First-principles data

Q: What does DFT (PBEsol) give for InGaO3 (R3c)?
A: The calculated band gap is 1.71 eV.
Experiment gives InGaO3 (β-Ga2O3 type, C2/m) a band gap of 3.3 eV (approximate).

Q: What does DFT (PBE) give for palladium silicide (#189)?
A: The density of states within about 0.4 eV of the Fermi level is 0.207 states/eV per atom.